HSE06 predicts that NaCoZr2F11 in C2/m has a largest local magnetic moment (spin contribution) of 2.806 Bohr magnetons.
PET-OMat-S (machine-learned potential) gives Sc2InAl2N5 in C2/c a speed of sound (shear waves, polycrystal) of 5.029 km/s and a θD from elastic constants of 753.8 K.
r2SCAN gives Li3Fe3PdO8 in R-3m (biaxially strained by -0.8% in the (0001) plane) an a of 5.880 Å, a c-axis lattice parameter of 14.56 Å, a calculated density of 4.829 g/cm³, an average distance from each atom to its closest neighbor of 2.039 Å, a shortest Li nearest-neighbour distance of 2.142 Å and a largest Li–ligand distance in the first coordination shell of 2.143 Å.
MACE-MPA-0+D3(BJ) (machine-learned potential) gives Al4Te2SeS in P3m1 a c44 of 13.23 GPa and a ν_VRH of 0.268.